First-principles data

Hf2As (P-62m), (10-10) surface, 18.7 Å film by LDA => calculated E_gap 0.00 eV
TaRu₃ (P6₃/mmc, No. 194), (0001) surface, film thickness 6.5 Å by HSE06 => calculated E_gap 0.00 eV
Mo₄As₅P (Cm, No. 8) by HSE06 => calculated E_gap 0.00 eV
Y₂SnN (P6₃/mmc, No. 194), (11-20) surface, film thickness 8.7 Å by HSE06 => calculated E_gap 0.00 eV
IrRh₂Ni₂Al₅ (R3m, No. 160) by HSE12s => calculated E_gap 0.00 eV
Ta5Ru (P4/mmm) by rev-vdW-DF2 => calculated E_gap 0.00 eV
SrMg2P2O8 (P-3), (10-11) surface, 7.8 Å film by HSE12s => calculated E_gap 6.25 eV
CaMg₄Pd₂ (P4₂/mnm, No. 136), (001) surface, film thickness 8.8 Å by SCAN+rVV10 => calculated E_gap 0.00 eV
SrCuNiP2 (I-4m2), (100) surface, 8.0 Å film by HSEsol => calculated E_gap 0.00 eV
Ga₂SeSTe (Cc, No. 9) by PBEsol => calculated E_gap 1.69 eV
TiMo₃Ga₂C₂ (P3m1, No. 156), (11-20) surface, film thickness 7.6 Å by r²SCAN+D3(BJ)-ATM => calculated E_gap 0.00 eV
Sc₄Se₄TeS (C2/m, No. 12) by B3LYP => calculated E_gap 2.36 eV
ScZr₄Cu (P4/mmm, No. 123), (101) surface, film thickness 12.3 Å by HSE06 => calculated E_gap 0.00 eV
TaRhP (Pnma, No. 62), (001) surface, film thickness 3.6 Å by vdW-DF2 => calculated E_gap 0.00 eV [expt.: bulk TaRhP (C37 (Co2Si type), Pnma): band gap 0 eV (a metal, no gap)]
Cd5OS4 (I-4m2), (100) surface, 6.1 Å film by r²SCAN (remark: doubtful: the cells may differ in a second way, such as a distortion that only some of them made, so their differences needn't come from the stated change) => calculated E_gap 1.39 eV
CaTi₂O₄ (Cmcm, No. 63) by r²SCAN => calculated E_gap 0.00 eV
copper(II) tetracyanoborate (C2/m, No. 12), sheet, 1L nanosheet by r²SCAN+D3(BJ) => calculated E_gap 1.61 eV
Ti₂FePtSb₂ (I-42d, No. 122), (110) surface, film thickness 6.4 Å by r²SCAN+rVV10 => calculated E_gap 0.22 eV
CaTl₂Br₄ (C2/m, No. 12), (100) surface, film thickness 12.2 Å by HISS => calculated E_gap 4.63 eV
TaWMo₃ (Cm, No. 8) by PBEsol => calculated E_gap 0.00 eV
Pb₄GeTe₅ (I4, No. 79) by LDA => calculated E_gap 0.81 eV
RhPt₄Al₅ (P4/m, No. 83), (101) surface, film thickness 5.6 Å by HSE06 => calculated E_gap 0.00 eV
ScSe2 (P-1), sheet, 3 layers by rVV10 => calculated E_gap 1.11 eV
BaInTeO₆ (P312, No. 149) by LDA => calculated E_gap 0.00 eV
PbSnS2 (P-3m1) by HSE06 => calculated E_gap 0.17 eV [expt.: PbSnS2 (Pnma): optical gap 1.05 eV]
Sc₃CoAg₂ (Cmmm, No. 65), (010) surface, film thickness 20.5 Å by HSE12s => calculated E_gap 0.00 eV
RbPdF6, (11-20) film, about 8 Å thick (on the ordered crystal's own axes), with Br for the outermost F by r²SCAN => calculated E_gap 0.00 eV
Mg6STe4Se (C2) by HSE06 => calculated E_gap 1.42 eV
In₃Al₂P₂As₃ (Imm2, No. 44), (100) surface, film thickness 4.1 Å by HISS => calculated E_gap 2.59 eV
Ag₂B₂TeSe₃ (P1, No. 1) by HSE06 => calculated E_gap 2.19 eV
TiVAl₂ (P4/mmm, No. 123) by HSE06 => calculated E_gap 0.00 eV
ThPo2Br2 (C2/m), (001) surface, 13.5 Å film by HSEsol (remark: doubtful: the gap is so narrow that the bands may be crossed or inverted) => calculated E_gap 0.03 eV